crystal & theory & closest Mo separation at the energetically most favourable adsorption site [angstrom] & elevation above the unadsorbed surface's outermost atom at the energetically lowest site [angstrom] & atoms-in-molecules (AIM) charge at the lowest-energy site [e] & Hirshfeld spin moment (absolute value) of the adsorbed atom at its global-minimum adsorption site [μB] \\
\hline
one Al adatom on the Mo(110) surface biaxially compressed by 3% & r2SCAN+rVV10 & 2.55 & 1.99 & 0.62 & 0.00 \\